{"formula": "Mg2MoSe3", "sg": "P1", "xc": "r2SCAN+rVV10", "V/N [Å^3/atom]": 20}
{"formula": "MgMn2Te3", "sg": "I-4m2", "xc": "r2SCAN+rVV10", "V/N [Å^3/atom]": 32}
{"formula": "Cr2SnGe", "sg": "P-3m1", "xc": "DFT-r2SCAN", "V/N [Å^3/atom]": 21}
{"formula": "V3Fe5Zn2", "sg": "P4/mmm", "xc": "DFT-r2SCAN", "V/N [Å^3/atom]": 13}
{"formula": "Cu2CrVO4", "sg": "P2/m", "xc": "DFT-r2SCAN", "V/N [Å^3/atom]": 11}
{"formula": "YCu3O3", "sg": "P2/c", "xc": "DFT-r2SCAN", "V/N [Å^3/atom]": 14}
{"formula": "La2CoSb3", "sg": "P4/nmm", "xc": "r2SCAN+rVV10", "V/N [Å^3/atom]": 28}
{"formula": "VCr3Si8", "sg": "P4/mmm", "xc": "DFT-r2SCAN", "V/N [Å^3/atom]": 12}
{"formula": "WFeSi", "sg": "Cmcm", "xc": "DFT-r2SCAN", "V/N [Å^3/atom]": 12}
{"formula": "Hf2Mn3SiH3", "sg": "R3m", "xc": "DFT-r2SCAN", "V/N [Å^3/atom]": 11}
{"formula": "Co2Ni6Cu2H5", "sg": "Cmmm", "xc": "DFT-r2SCAN", "V/N [Å^3/atom]": 8}
{"formula": "Al3C2N", "sg": "P3m1", "xc": "DFT-r2SCAN", "V/N [Å^3/atom]": 11}